DFT results

HfNbAg (P4/nmm, No. 129) by HSE06 (remark: doubtful: it includes the strain energy of another functional's geometry) -> formation energy -0.06 eV/atom
IrCo14Ni (P4/mmm, No. 123), neutral Ir-on-Co antisite (site 2 of 5), 32-atom cell by r2SCAN -> density of states within about 0.4 eV of the Fermi level 0.814 states/eV per atom, spin polarisation near the Fermi level -65.71 %, net spin moment of the cell 54.97 μB, largest spin moment on one atom 2.003 μB
(10-10) Hf3RhAu2Al3 surface (P-62m, No. 189), 17.3 Å film by MS-B86bl (remark: doubtful: it includes the strain energy of another functional's geometry) -> surface energy 2.00 J/m2
CoNi2 (C2/c), (110) surface, 10.6 Å film by HSE06 (remark: doubtful: it includes the strain energy of another functional's geometry) -> surface energy 1.98 J/m2
(100) FeCoNi3 surface (I4mm, No. 107), 7.4 Å film by HSE06 -> largest spin moment on one atom 3.234 μB
ZnS (P3m1, No. 156), Si-on-S substitution (site 6 of 8), 1 in 24 by HSE06 (remark: doubtful: it includes the strain energy of another functional's geometry) -> substitution energy 5.03 eV
TaW3S5Se3 (P1, No. 1), Br-on-Se substitution (site 3 of 3), 1 in 6 by r2SCAN+D3(BJ) -> lattice constant a 3.255 Å, lattice constant b 5.637 Å, lattice constant c 12.79 Å, mean distance from the doped site to its 3 nearest neighbours 2.597 Å, change in volume per atom -1.555 %
GeSi3C (R-3m, No. 166), neutral Ge-on-Si antisite (site 1 of 3), 40-atom cell by HSE06 -> density of states within about 0.4 eV of the Fermi level 0.030 states/eV per atom
TaIrZn2 (F-43m, No. 216), Cu-on-Zn substitution (next to 4 Ir and 4 Zn), 1 in 16 by r2SCAN -> substitution energy 0.57 eV
Ca4FeO5 (I4/m, No. 87) by PBEsol -> bulk modulus 126 GPa
La5Si3O (P63/mcm, No. 193) by BLYP -> density of states within about 0.4 eV of the Fermi level 0.668 states/eV per atom
MgTi2Nb (P4/mmm), V substituting for Ti, 1 in 16 by r2SCAN+SOC (remark: doubtful: it includes the strain energy of another functional's geometry) -> substitution energy 0.27 eV
Ga3N2P (C2), (100) surface, 10.1 Å film by OFR2 -> electron affinity 4.31 eV
InGa2N2As (Imm2), neutral As vacancy, 30-atom cell by HSE06 -> density of states within about 0.4 eV of the Fermi level 0.096 states/eV per atom
Hf6CuAs2 (P31m, No. 157) by r2SCAN+rVV10 -> density of states within about 0.4 eV of the Fermi level 0.613 states/eV per atom
InSbNb2O8 (C2) by vdW-DF2 -> hole mass (harmonic mean over directions) 1.260 m_e
Cs4TeHI (I4mm, No. 107) by r2SCAN (remark: without LO-TO splitting) -> highest zone-center phonon frequency 613 cm-1
BaGeAs2 (I-42d, No. 122) by PBEsol -> volume 27.7 Å³/atom
ZrSnSe2S2 (P-4, No. 81), neutral Sn monovacancy (next to 4 Se), 24-atom cell by r2SCAN -> mean outward shift of the defect site's first shell of neighbours -0.827 Å, largest shift of a host atom 1.190 Å
(010) Ti7Rh surface (Immm, No. 71), 11.2 Å film by r2SCAN+D3(BJ)+SOC -> calculated band gap 0.00 eV
(010) sigma-Ni2P2O7 surface (P21/c, No. 14), 4.9 Å film by BEEF-vdW (remark: not the ground state) -> calculated band gap 0.67 eV
RbK2Nb3O9 (P3m1, No. 156) by HSE06 -> calculated band gap 4.02 eV
HfVS2Se2 (Cm, No. 8), freestanding sheet, 1 layer by rVV10 -> formation energy -1.00 eV/atom
wurtzite BeSe by HSE06 -> onset of strong absorption (10 per μm) 5.594 eV, reflectance at 589 nm 17.20 %, refractive index at 589 nm 2.417, extinction coefficient at 589 nm 0.000, refractive index at 193 nm 4.304, extinction coefficient at 193 nm 1.181
Ta4NbMo2 (Cmmm) by PET-MAD-S 1.6 (machine-learned potential) -> volume 17.6 Å³/atom
(110) Gd3CuO6 surface (P-1, No. 2), 8.8 Å film by PBEsol -> largest spin moment on one atom 6.835 μB
Ta5Ni4P4 (P-1), neutral Ni vacancy, 26-atom cell by r2SCAN -> density of states within about 0.4 eV of the Fermi level 0.366 states/eV per atom
NbS2F2 (P-1, No. 2), freestanding sheet, 1 layer by HISS -> calculated smallest direct gap 3.393 eV
HfPt3S8 (C2/m, No. 12) by TASK (remark: doubtful: differences from other cells or methods may come from unequal k-meshes, smearings or other settings) -> hole mass (harmonic mean over directions) 1.675 m_e
Fe2Pt5Ni5 (C2/m), neutral Ni vacancy (next to 4 Ni and 8 Pt), 36-atom cell by SOGGA -> density of states within about 0.4 eV of the Fermi level 1.206 states/eV per atom, spin polarisation near the Fermi level -34.63 %, net spin moment of the cell 32.44 μB, largest spin moment on one atom 3.029 μB
Ga4Bi3SbS8 (R-3m, No. 166) by PBEsol -> calculated band gap 0.00 eV
Au4Ag3Sn2 (C2/m, No. 12) by r2SCAN -> density of states within about 0.2 eV of the Fermi level 0.233 states/eV per atom